DFT results

## monoclinic zirconia, (Hf<sub>Zr</sub> + O<sub>i</sub>) complex, charge +1, spin 1/2, about C1 symmetry, nucleus: Zr with 7 O at 2.07 to 2.27 Å, 3.23 Å from the atom with the most spin
DD-PBE0 on HSE06 geometries results
remark: this charge is never the stable one
⁹¹Zr quadrupole coupling constant C<sub>Q</sub>: -14.7 MHz
Voronoi atomic spin population ρ: -0.002 electrons